According to MS-PBEl, BaSi in Pnma has a DOS within ~0.4 eV of EF of 0.326 states/eV per atom.

At the PBEsol level, CaLaN₄ in C2 shows an electron-phonon resistivity at 300 K of 20.5 μΩ-cm.